formula & symmetry & case & theory & remark & ΔE$_{f}$ [eV] \\
\hline
MnBi$_{2}$GeS$_{6}$ & R3, No. 146 & $\mathrm{Vac_{Bi}}^{0}$ defect (site 1 of 2), pure-element reservoirs, 30-atom supercell & DFT (r2SCAN) & not the ground state; doubtful: the cells may differ in a second way, such as a distortion that only some of them made, so their differences needn't come from the stated change & 1.7 \\